When the etch step *NH + HF(g) → F (on 1 Al) + *NH-H (HF splitting its H-F bond) on AlN(101̄0) passivated by one OH on each outermost Al and one H on each outermost N (lateral cell area of 0.93 nm²) is calculated with r2SCAN+rVV10 (remark: the surface is metastable, as it has a lower form), the net Bader charge on the reacting Al atom at the saddle point is 2.53 e, the net Bader charge on the reacting N atom at the saddle point is -1.99 e, the net Bader charge on the reacting F atom at the saddle point is -0.84 e and the net Bader charge on the reacting H atom at the saddle point is 0.56 e.
When the reaction Cl* + AlMe2* → AlMe2Cl (ligand's removal by a reducing agent's fragment; following AlMe2Cl → AlMe2* + Cl*; the grafted Al is bonded to three Rh of the surface) on bare Rh(111) (0.99 nm² cell) is calculated with r2SCAN+rVV10 (remark: r2SCAN+rVV10's magnetism here may be an artefact), the q_Bader of the reacting Al atom at the TS is 2.25 e, the q_Bader of the reacting C atom at the TS is -0.43 e and the q_Bader of the reacting Cl atom at the TS is -0.57 e.
We ran r2SCAN+rVV10 on the etch step *Ni + *Br → NiBr(g) (the Ni is an adatom, and takes Br from the terrace) on NiAl(110) with 1.1 Br per nm² on its terrace (lateral cell area of 0.92 nm²) and found that its net Bader charge on the reacting Al atom at the saddle point is 1.91 e and its net Bader charge on the reacting Br atom at the saddle point is -0.65 e.